α-cristobalite SiO2(101) with 4.9 single silanols per nm², reaction O-H* + BCl3 → O-BCl2* + HCl (first ligand exchange), 1.63 nm² cell by r2SCAN+rVV10 (remark: other bonds change too) -> B-O bond length of the newly formed bond in the product 1.34 angstrom